{"compound": "hydroxylated α-cristobalite SiO2(101) (single silanols, 4.9 OH/nm²)", "system": "reaction O-H* + SiMe2Cl2 → O-SiMe2Cl* + HCl (first ligand exchange), cell area 1.63 nm²", "method": "HSE06-D3(BJ)//r2SCAN+rVV10", "remark": "not checked against measurements", "adsorption energy E_ads of the reactant (negative = exothermic) [eV]": -0.64, "reaction energy after byproduct desorption, relative to the separated reactants [eV]": -0.43, "ΔE from infinitely separated reactants to infinitely separated products for the best of the sites tested [eV]": -0.60, "reaction energy ΔE from non-interacting reactants to adsorbed products, desorption not included [eV]": -0.67, "E_des of the gas-phase product [eV]": 0.24}
{"compound": "Br-terminated Ge(100)-(2×1) (one Br per dimer atom)", "system": "etch step (*Ge)2GeBr2 + HBr(g) → (*Ge)GeBr3 + *GeH (HBr breaking the Ge-Ge back bond; once the site has reacted with 1 HBr), cell area 1.28 nm²", "method": "RPBE//r2SCAN+rVV10", "remark": "not checked against measurements; includes the strain of a crowded layer", "adsorption energy E_ads before reaction (negative = exothermic) [eV]": 0.06, "reaction energy from separated reactants to product [eV]": 0.71}